{"compound": "amorphous Ga-Zn mixed oxide with a molar Ga-to-Zn ratio of 1:1", "system": "Zn atom (bonded to 4 O; 2.36 Å from the defect) at interstitial H (charge -1; as a hydroxyl; nearest metals Zn at 2.2 Å, Zn at 2.4 Å, Ga at 2.5 Å, Ga at 3.0 Å and Ga at 3.0 Å)", "method": "LAK on r2SCAN geometries", "remark": "such values missed their lab check; a learned potential made the glass; metals trap two of the electrons; includes a lasting rearrangement of the glass", "quadrupole coupling C_Q of ⁶⁷Zn [MHz]": 14.0}
{"compound": "β-Si3N4(0001) with respective NH2 and NH surface densities of 6.0 and 6.0 nm⁻²", "system": "reaction Ga-N-H* + AlCl3 → Ga-N-AlCl2* + HCl (next cycle's ligand exchange; following N-H* + GaMe3 → N-GaMe2* + CH4 and then N-GaMe2* + NH3 → N-GaMe(NH2)* + CH4 and then N-GaMe(NH2)* + NH3 → N-Ga(NH2)2* + CH4; the grafted Ga is bonded to one N and one NH2 of the surface), in-plane supercell area of 1.50 nm²", "method": "rev-vdW-DF2//r2SCAN+rVV10", "remark": "r2SCAN+rVV10 missed its lab check on barriers; a higher saddle may lie on the way; other bonds change too", "activation barrier (largest rise from a minimum to a saddle) [eV]": 0.53, "transition-state energy (relative to the separated reactants) [eV]": -2.07, "reverse barrier (largest rise from a minimum to a saddle) [eV]": 0.39, "overall barrier (largest rise from any state to a later one, desorption included) [eV]": 1.92}
{"compound": "InP(110) surface, no adsorbates or surface termination groups", "system": "reaction ZnEt2 → ZnEt* + Et* (dissociative adsorption), A = 1.47 nm² per surface cell", "method": "r2SCAN+rVV10", "remark": "not checked against measurements", "adsorption energy before reaction (negative if bound) [eV]": -1.19, "reaction energy (from the separated reactants to the product) [eV]": -1.45, "reaction energy (from the separated reactants to the product, at the best site found) [eV]": -1.55}
{"compound": "amorphous Ga-Zn mixed oxide with a molar Ga-to-Zn ratio of 1:2", "system": "Zn atom (bonded to 4 O; to 5 O without the defect; 2.71 Å from the defect) at an O vacancy holding one H (charge -1; as H on metal; the missing O was bonded to 4 Zn; nearest metals Zn at 1.7 Å, Zn at 2.0 Å, Zn at 2.3 Å, Zn at 2.7 Å and Zn at 3.3 Å)", "method": "LAK on r2SCAN geometries", "remark": "such values missed their lab check; a learned potential made the glass; it may ionize in a larger cell; metals trap two of the electrons, and in HSE06 such forms are almost never as stable as charge +1; includes a lasting rearrangement of the glass", "quadrupole coupling C_Q of ⁶⁷Zn [MHz]": 27.3}
{"compound": "aqueous conversion of [Hf(C3H6NO3)(OH)3(H2O)] (distorted octahedral, singlet, ligand bound by 1 alcohol O and 1 carboxyl O, protonated at amine N) to [Hf(C3H7NO3)(OH)4(H2O)] (octahedral, singlet, ligand bound by 1 carboxyl O, protonated at alcohol O and amine N)", "system": "balanced by liquid water; ligand, in any protonation state: L-serinate", "method": "LC-ωPBE-D3(BJ)/SMD//B3LYP-D4 with no outer waters", "remark": "not checked against measurements", "standard Gibbs energy change at 25 °C [kJ/mol]": 15.3}
{"compound": "clean, distorted cubic TaN(100) surface", "system": "C atom (bonded to 3 H and N; one of 8 alike) of intact adsorbed Hf(NMe2)4, surface concentration Γ = 0.65 nm⁻²", "method": "RPBE ΔSCF on r2SCAN+rVV10 geometries", "remark": "its lab check passed, but had no case like this; the thin slab distorts; the surface is metastable, as it has a lower form; the slab is probably too thin, so it may be 0.4 eV off; the hole is probably overscreened in this small cell; a charge-transfer final state, so the main line may lie higher", "core-level C 1s binding energy (from the Fermi level, calibrated to one measured line) [eV]": 286.98}
{"compound": "product complex of the gas-phase reaction MoO2(acac)2 + Si(NH2)3 → MoO(acac)2 + Si(O)(NH2)3", "system": "doublet; second reactant: a molecular model of a K centre, which is a threefold Si with an unpaired electron; surface modeled: silicon nitride; acac: acetylacetonate", "method": "PBE0-D3(BJ)//ωB97X-D3(BJ) (ωB97X-V for some structures)", "remark": "not checked against measurements", "enthalpy at 298 K relative to the separated reactants [kJ/mol]": -346.5}
{"compound": "amorphous In-Ga mixed oxide with a molar In-to-Ga ratio of 1:2", "system": "17 O atoms (those within 4 Å of the defect) at an O vacancy holding one H (charge -1; as H on metal; the missing O was bonded to 2 In and 1 Ga; nearest metals In at 1.9 Å, In at 1.9 Å, Ga at 1.9 Å, In at 3.3 Å and Ga at 3.5 Å)", "method": "DFT (r2SCAN)", "remark": "not checked against measurements; a learned potential made the glass; metals trap two of the electrons, and in HSE06 such forms are almost never as stable as charge +1; without the cell's charged background, about 0.2 eV higher per unit of positive charge", "mean initial-state O 1s binding-energy shift (relative to the same atoms without the defect) [eV]": -0.11}